Simulation summary

crystal & space group & system & theory & electron work function [eV] \\
\hline
AgMg$_{2}$ & I4/mmm & (001) slab & r2SCAN & 3.30 \\